DFT results

formula; symmetry; case; theory; remark; result
palmierite-type Ba3Nb2O8; -; -2.4% (0001) biaxial strain, out-of-plane dimension fixed; HISS; -; calculated Eg^dir 7.158 eV
Sr2AuAs; Fm-3m; with the lattice vectors of Ba2AuAs; DFT-HSE06; -; calculated energy band gap 0.84 eV
FeCoPt2; P4/mmm; -; PET-OMat-S (machine-learned potential); -; volume per atom 13.1 A^3/atom
As2CuO4; P4/ncc; -; SevenNet-0 (machine-learned potential); not the ground state; formation energy per atom -0.99 eV atom⁻¹
YGe3; Cmcm; -; DFT-HSE06; -; calculated energy band gap 0.00 eV
Sc2GaN3; I4/mmm; -; DFT-r2SCAN; -; volume per atom 10.9 A^3/atom
ordered TcAs1.5P2.5; P1; -; DFT-PBEsol; -; wavenumber of the lowest-lying optical phonon at the Brillouin zone centre (negative if imaginary) 116.0 cm-1
MgSc2Te4; R-3m; -; rVV10; -; compression modulus 34 GPa